Computed values

We ran DFT (r2SCAN) on lead replacing bismuth (4-fold site) in Ba$_{2}$Pd$_{4}$SbBi$_{3}$ (space group C222) (1 of 9 replaced) and found that its substitutional energy is 0.1 eV. We ran DFT (r2SCAN) on the (10$\bar{1}$0) face of Ru$_{5}$Co (space group R32) (5.3-Å-thick slab) (remark: doubtful) and found that its E$_{vac}$ − E$_{F}$ is 4.5 eV. We ran DFT (r2SCAN) on the (10$\bar{1}$1) face of ZrCo$_{6}$Si$_{6}$ (space group P6/mmm) (3.7-Å-thick slab) and found that its E$_{vac}$ − E$_{F}$ is 5.0 eV. When the (101) face of MnFe$_{2}$F$_{8}$ (space group I$\bar{4}$2m) (8.7-Å-thick slab) is calculated with DFT (PBEsol) (remark: not the ground state; doubtful: the result may have an error that comes from the set-up or the analysis), the max. atomic spin moment m$_{s}$ is 3.758 Bohr magnetons.